First-principles data

compound  space group  functional  mean Pt-site bond distance (CN = 6) [Å]
PtSSe  P21/m  PBE+D3(BJ)  2.460
TiTaPt2Si4  P2/m  PBE  2.540
Hf2Pt2S7Se  Cm  r2SCAN  2.432